First-principles data

We ran CCSD(T)//ωB97X-D3(BJ) on electron ionization of gaseous GeCl(NH₂) with neutral loss of GeCl to leave NH₂⁺ and 2 free electrons (remark: not checked against measurements) and found that its thermodynamic threshold (T = 0 K) is 14.91 eV.

When GaMe3 adsorbed on amorphous InGaZnO4 with 6.9 OH per nm² (molecular adsorbate, areal density 0.86 nm⁻²) is calculated with r²SCAN+rVV10 (remark: not checked against measurements; one small patch, and a learned potential made the glass; the surface is metastable, as it has a lower form; at best metastable, as a reacted form is lower in r2SCAN+rVV10), the E_slab+ads − E_slab − E_ads,free is -1.31 eV.